Simulation summary

When the reaction Si-Si + H2S → Si-SH + H-Si of one molecule with one Si-Si bond in a-Si:H with 10 at.% H (H12Si108 model) (at one 2.45 Å bond picked for a low product, with the attacked Si bonded to 1 H and 3 Si, and the leaving Si to 4 Si at angles of 109°, 119° and 122° to the bond) is calculated with r²SCAN+rVV10 (remark: not checked against measurements; a learned potential made the glass; some cells of the glass have a lower form), the initial-state energy (molecule next to the bond) referenced to the free gas and the bare glass is -0.47 eV.